Computed values

We ran DFT-LDA on GeMoSi(100) in I4mm (8.2 Å thick) (remark: doubtful: it includes the strain energy of another functional's geometry) and found that its surface energy per unit area is 2.6 J/m^2.
When a (11$\bar{2}$0)-oriented surface of LuF$_{3}$ (lutetium fluoride) in P$\bar{3}$m1 (5.8 Å thick) is calculated with GGA-PBE, the surface energy per unit area is 0.5 J/m^2.
When N substituting for O in CrReO4 in P-43m (6.25% N) is calculated with GGA-PBEsol (remark: doubtful: the moment doesn't fit the electron count, so bands are partly filled on this k-mesh), the total spin moment m$_{s}$ of the cell is 18.69 Bohr magnetons and the maximum site-projected spin moment is 2.896 Bohr magnetons.
We ran GGA-PBEsol on CoGePtSi(110) in P4mm (4.6 Å thick) and found that its surface energy per unit area is 1.1 J/m^2.